{"compound": "GaB2NAs2", "space_group": "P3m1", "method": "SOGGA", "volume [Å³/atom]": 13}
{"compound": "Mn3Co4Al", "space_group": "Cmcm, #63", "method": "PET-OMat-S (machine-learned potential)", "bulk elastic modulus [GPa]": 200}